Calculated properties

formula & symmetry & functional & ΔH$_{f}$ [eV/atom] \\
\hline
GaV(P$_{2}$O$_{7}$)$_{2}$ & P-1 & r2SCAN+rVV10 & -2.35 \\
ZnGaON & R3m & r2SCAN+rVV10 & -1.19 \\
RuSO$_{4}$ & Cmcm & DFT-r2SCAN & -1.01 \\
MgIn$_{2}$SeS$_{3}$ & C2/m & r2SCAN+rVV10 & -1.01 \\
ScTaC (scandium tantalum carbide) & Imma & DFT-r2SCAN & -0.59 \\
Bi$_{3}$AsSe$_{3}$ & P2$_{1}$/m & r2SCAN+rVV10 & -0.27 \\
Ca$_{2}$Sc$_{2}$O$_{5}$ (calcium scandium oxide) & Pnma & r2SCAN+rVV10 & -3.55 \\
Sc$_{2}$NiGe$_{6}$ (scandium nickel germanide) & Cmce & BEEF-vdW & -0.41 \\
Pb$_{2}$Be$_{8}$AlTaO$_{14}$ & Pmc2$_{1}$ & DFT-r2SCAN & -2.75 \\
Bi$_{10}$Ge$_{4}$O$_{23}$ & P1 & DFT-r2SCAN & -1.47 \\
NaGaSb2 & P21/c & r2SCAN+rVV10 & -0.28 \\
NbRuSb half-Heusler & - & DFT-r2SCAN & -0.53 \\